Simulation summary

siloxane-terminated α-quartz SiO$_{2}$(0001), band of the rock of CH3 bonded to N (mixed with the antisymmetric N-C stretch of CH3 bonded to N; the 4th highest in wavenumber of 4 such; one mode per cell) at the reacting site after the step SiMe3(NMe2) → SiMe3* + NMe2*, simulation cell of 1.4 nm²
functional: r²SCAN+rVV10
remark: the product may have lower forms
share of the named motion in the band: 66 %